DFT results

r²SCAN+D3(BJ)-ATM gives a two-dimensional (2D) nanosheet of CuNb$_{2}$Se$_{6}$ [C2/m, No. 12] (number of layers: 1) a calculated bandgap energy of 0.00 eV. r²SCAN+SOC predicts that CuO (copper monoxide) [P4$_{2}$/mmc, No. 131] has a DOS within ~0.4 eV of E$_{F}$ of 0.568 states/eV per atom.